Calculated properties

| compound | symmetry | system | theory | remark | highest-frequency Γ mode without LO–TO splitting [cm^-1] |
|---|---|---|---|---|---|
| Nb-Mo-Pd compound Nb2MoPd | P4/mmm, no. 123 | - | HSE | without LO-TO splitting | 256 |
| titanium aluminum silicide Ti6AlSi | P-6m2, no. 187 | - | PET-OMat-S (machine-learned potential) | without LO-TO splitting | 355 |
| Pd-Ag-Cu compound Pd5Ag2Cu | I4/mmm, no. 139 | - | EAM (force field) | without LO-TO splitting | 217 |
| aluminum telluride | Imm2, no. 44 | - | r²SCAN | without LO-TO splitting | 354 |
| Cu2CdSiSTe2Se | Cm, no. 8 | +2.4% [100]/[010] shear strain | GGA-PBEsol | without LO-TO splitting | 428 |
| Ti-Pt compound Ti3Pt | Pm-3n, no. 223 | +1.5% [001]/[110] shear strain | GGA-PBEsol | without LO-TO splitting | 312 |
| barium strontium indium oxide Ba2SrInO | P4/mmm, no. 123 | - | MACE-MPA-0 (machine-learned potential) | without LO-TO splitting | 188 |
| Ta-Mo-Co compound TaMoCo2 | Cmmm, no. 65 | - | r²SCAN | without LO-TO splitting | 264 |
| B19 MoPt | - | +1% uniaxial deformation along [001], cell otherwise fixed | PET-MAD-S 1.6 (machine-learned potential) | without LO-TO splitting | 208 |
| cadmium mercury zinc sulfide Cd3Hg2Zn3S8 | P3m1, no. 156 | (0001)-plane biaxial strain: -2% | PET-MAD-S 1.6+D3(BJ) (machine-learned potential) | without LO-TO splitting | 351 |
| Ga3AlN2As2 | Cm, no. 8 | - | GGA-PBEsol | without LO-TO splitting | 541 |
| Ga2AlAsSb2 | Imm2, no. 44 | - | PET-OMat-S (machine-learned potential) | without LO-TO splitting | 311 |
| CaSc2Ir3 | P4/mmm | - | PET-OMat-S (machine-learned potential) | without LO-TO splitting | 310 |
| In2GaN2As | P3m1, no. 156 | - | GGA-PBEsol | without LO-TO splitting | 581 |
| BaSrCuO2Se | I4/mmm, no. 139 | +1.5% (001) biaxial strain, out-of-plane dimension fixed | PET-MAD-S 1.6 (machine-learned potential) | without LO-TO splitting | 415 |
| barium cadmium oxide Ba3CdO4 | Cmmm, no. 65 | with the lattice vectors of Ba3SrO4 | r2SCAN+D3(BJ) | without LO-TO splitting | 418 |